crystal  space group  case  method  remark  mean atomic volume [Å3/atom]
orthorhombic ordered W0.25Mo0.75S2  Imm2, No. 44  biaxial ε∥ = -0.75%, (010) plane  GFN1-xTB (tight binding)  doubtful: it relaxed to a cell whose proportions differ from the given one's by over 8%  17.4
Ga3AlO6  Cm  -0.75% biaxial strain in the (010) plane  PET-OMAD-S (machine-learned potential)  -  10.2